{"compound": "intermetallic PdNiZn2", "space_group": "No. 123", "system": "uniaxial [110] strain of +1.6%", "method": "DFT-PBE", "volume [Å^3/atom]": 13.4}